Computed values

| formula | case | functional | remark | binding energy to the surface (negative if bound) [eV] |
|---|---|---|---|---|
| (CH3)3CNH2 adsorbed on Ru(0001) precovered with 0.6 cymene per nm² | 1.59 nm² cell, cymene: p-cymene | optB88-vdW//rev-vdW-DF2 | the same calculation in rev-vdW-DF2 missed its lab check on clean surfaces | -1.37 |